First-principles data

Crystal	Symmetry	Case	Functional	Result
rhombohedral IrLa$_{6}$O$_{12}$	R$\bar{3}$	-	r2SCAN meta-GGA	calculated minimum direct energy gap 1.16 eV
trigonal In$_{2}$Ti$_{2}$C	P$\bar{3}$m1	(0001) surface	r2SCAN meta-GGA	electron work function 4.14 eV
monoclinic Ga$_{2}$SrGe$_{2}$O$_{8}$	C2/c	-	r2SCAN meta-GGA	enthalpy of formation -2.18 eV/atom
scheelite-type BaMoO4	I41/a	-	r2SCAN+rVV10	position of the hole polaron level relative to the valence band edge 2.03 eV; self-trapping energy of the hole polaron 0.626 eV
tetragonal In$_{2}$MnZn$_{4}$Te$_{8}$	I$\bar{4}$m2	-	r2SCAN+rVV10	shear modulus μ 19 GPa; modulus of elasticity 50 GPa
monoclinic V$_{3}$Sr$_{2}$O$_{9}$	Cc	-	r2SCAN+U	energy to create one oxygen vacancy on a crystal facet 3.06 eV
orthorhombic PtTi$_{5}$	Cmmm	-	r2SCAN meta-GGA	enthalpy of formation -0.38 eV/atom
Nb2Ge	Pnma	-	r2SCAN meta-GGA	mean atomic volume 17.1 Å³ per atom
monoclinic BeZr$_{2}$Si	P2$_{1}$/m	(10$\bar{1}$) surface	RPBE	E$_{ads}$(H) from RPBE -0.48 eV; RPBE-calculated adsorption energy E$_{ads}$ for OH -1.549 eV; RPBE adsorption energy difference ΔE_H − ΔE_OH 1.07 eV
orthorhombic Hf$_{4}$ScN$_{5}$	Immm	(011) surface	r2SCAN meta-GGA	surface energy γ 2.06 J/m^2
orthorhombic silicon monoselenide	Cmc2$_{1}$	-	HSE06+D3	mean atomic volume 23.2 Å³ per atom
orthorhombic Al$_{2}$GeTe	Pmc2$_{1}$	-	r2SCAN+rVV10	mean specific surface energy of the Wulff polyhedron 0.627 J/m^2; area fraction of the dominant facet family in the Wulff shape 40 %; equilibrium crystal shape (ECS) flatness 1.77; 5 nm particle formation energy -0.092 eV/atom